DFT results

When monoclinic ThTe3 (P2_1/m, no. 11) is calculated with r2SCAN+rVV10 with independent particles and G0W0's gap, where absorption reaches 1 per μm (remark: by direct transitions alone, 0.16 eV above the indirect gap), the photon energy at which absorption reaches 1 per μm is 1.44 eV.

We ran r2SCAN+rVV10 with independent particles and HSE06's gap, where absorption reaches 1 per μm on cubic LiScIn2Cl6 (Fm-3m, no. 225) (remark: by direct transitions alone, 0.32 eV above the indirect gap) and found that its photon energy at which absorption reaches 1 per μm is 4.51 eV.